Calculated properties

Within transition-state theory on r²SCAN+rVV10, tetrakis(dimethylamido)hafnium adsorbed on a full inhibitor layer of butanal (bound by butanal → C4H7O* + ½ H2; 3.8 per nm²), less one molecule per cell, on clean Ru(0001) surface (1.57 nm² surface unit cell, gas-phase pressure of 10 Pa) (remark: not checked against measurements; with estimated vibrations) is found to have a lg θ_eq for molecular adsorption at 250 °C, with no reactions considered of -7.5. WCl5 adsorbed on a full inhibitor layer of (dimethylamino)trimethylsilane (bound by SiMe3(NMe2) + H* → SiC3H9* + C2H7N; 2.7 per nm²) on a-Al₂O₃ (7.2 OH/nm²) (1.11 nm² surface unit cell, gas-phase pressure of 10 Pa) was studied in transition-state theory on r²SCAN+rVV10 (remark: not checked against measurements; one patch of a glass that a learned potential made; the slab has a lower form; with estimated vibrations), where its lg θ_eq for molecular adsorption at 400 °C, with no reactions considered equals -8.6. Within transition-state theory on HSE06-D3(BJ)//r²SCAN+rVV10, bis(ethylcyclopentadienyl)ruthenium adsorbed on a full inhibitor layer of butylphosphonic acid (bound by BuPO3H2 + H* → PC4H10O3* + H2; 5.1 per nm²), less one molecule per cell, on Si(100)-(2×1) with H-Si-Si-H surface dimers (one H per dimer atom) (1.18 nm² surface unit cell, gas-phase pressure of 10 Pa) (remark: not checked against measurements; with estimated vibrations) is found to have a lg θ_eq for molecular adsorption at 250 °C, with no reactions considered of -8.0. Bis(ethylcyclopentadienyl)ruthenium adsorbed on a full inhibitor layer of CF3COOH (bound by CF3COOH + OH* → C2O2F3* + H2O; 3.4 per nm²), less one molecule per cell, on a-SiO₂ (4.1 OH/nm²) (1.45 nm² surface unit cell, gas-phase pressure of 10 Pa) was studied in transition-state theory on r²SCAN+rVV10 (remark: not checked against measurements; one patch of a glass that a learned potential made; the slab has a lower form; with estimated vibrations), where its lg θ_eq for molecular adsorption at 250 °C, with no reactions considered equals -7.0. Within transition-state theory on r²SCAN+rVV10, trichloro(cyclopentadienyl)hafnium adsorbed on a full inhibitor layer of acetylacetone (enol) (bound by Hacac → C5H7O2* + ½ H2; 2.7 per nm²), less one molecule per cell, on clean W(110) surface (1.48 nm² surface unit cell, gas-phase pressure of 10 Pa) (remark: not checked against measurements; with estimated vibrations) is found to have a lg θ_eq for molecular adsorption at 250 °C, with no reactions considered of 0.0. (cyclopentadienyl)tris(dimethylamido)hafnium adsorbed on a full inhibitor layer of butyltrihydroxysilane (bound by Si(nBu)(OH)3 + NH2* → SiC4H11O3* + NH3; 3.4 per nm²), less one molecule per cell, on amorphous Si3N4 with 4.3 NH2 and 4.3 NH per nm² (1.16 nm² cell, gas at 10 Pa) was studied in transition-state theory on optB88-vdW//r²SCAN+rVV10 (remark: not checked against measurements; one patch of a glass that a learned potential made; the reference layer relaxed to a lower form; the slab has a lower form; with estimated vibrations), where its lg θ_eq for molecular adsorption at 250 °C, with no reactions considered equals -1.2. Butanal adsorbed on amorphous MoO₃ with 4.1 OH/nm² (model of the native oxide on Mo) (1.46 nm² surface unit cell, gas-phase pressure of 10 Pa) was studied in transition-state theory on HSE06-D3(BJ)//r²SCAN+rVV10 (remark: not checked against measurements; one patch of a glass that a learned potential made), where its lg θ_eq for molecular adsorption at 250 °C, with no reactions considered equals -5.4. MoCl5 adsorbed on a full inhibitor layer of butanethiol (bound by BuSH + OH* → C4H9S* + H2O; 2.7 per nm²) on a-TiO₂ (4.1 OH/nm²) (1.46 nm² surface unit cell, gas-phase pressure of 10 Pa) was studied in transition-state theory on optB88-vdW//r²SCAN+rVV10 (remark: not checked against measurements; one patch of a glass that a learned potential made; with estimated vibrations), where its lg θ_eq for molecular adsorption at 400 °C, with no reactions considered equals -2.6. Within transition-state theory on rev-vdW-DF2//r²SCAN+rVV10, MoCl5 adsorbed on a full inhibitor layer of bis(dimethylamino)dimethylsilane (bound by SiMe2(NMe2)2 → SiC6H17N2* + ½ H2; 2.0 per nm²), less one molecule per cell, on bare Mo(110) (1.54 nm² cell, gas at 10 Pa) (remark: not checked against measurements; its electronic state is in doubt; the inhibitors move aside, over an unknown barrier; with estimated vibrations) is found to have a lg θ_eq for molecular adsorption at 400 °C, with no reactions considered of 0.0. Within transition-state theory on optB88-vdW//r²SCAN+rVV10, H2O adsorbed on a full inhibitor layer of methoxytrimethylsilane (bound by SiMe3(OMe) + H* → SiC3H9* + CH4O; 2.5 per nm²) on amorphous HfO2 with 6.7 OH per nm² (1.19 nm² cell, gas at 10 Pa) (remark: r2SCAN+rVV10 missed its lab check on layers' densities and losses; one patch of a glass that a learned potential made) is found to have a lg θ_eq for molecular adsorption at 250 °C, with no reactions considered of -3.7. Tetrakis(dimethylamido)molybdenum adsorbed on a full inhibitor layer of aniline (bound by aniline → C6H6N* + ½ H2; 4.5 per nm²), less one molecule per cell, on bare TiN(100) (1.78 nm² cell, gas at 10 Pa) was studied in transition-state theory on r²SCAN+rVV10 (remark: not checked against measurements; with estimated vibrations), where its lg θ_eq for molecular adsorption at 250 °C, with no reactions considered equals -8.2. MoCl5 adsorbed on a full inhibitor layer of pyridine (bound by pyridine → C5H4N* + ½ H2; 4.7 per nm²), less one molecule per cell, on clean Cu(111) surface (1.48 nm² surface unit cell, gas-phase pressure of 10 Pa) was studied in transition-state theory on r²SCAN+rVV10 (remark: not checked against measurements; with estimated vibrations), where its lg θ_eq for molecular adsorption at 400 °C, with no reactions considered equals 0.0. Bis(ethylcyclopentadienyl)ruthenium adsorbed on a full inhibitor layer of butylphosphonic acid (bound by BuPO3H2 + OH* → PC4H10O3* + H2O; 4.5 per nm²) on hydroxylated m-ZrO₂(1̄11) with 4.5 bridging OH/nm² (1.33 nm² surface unit cell, gas-phase pressure of 10 Pa) was studied in transition-state theory on r²SCAN+rVV10 (remark: not checked against measurements; the reference layer relaxed to a lower form; with estimated vibrations), where its lg θ_eq for molecular adsorption at 250 °C, with no reactions considered equals -7.4.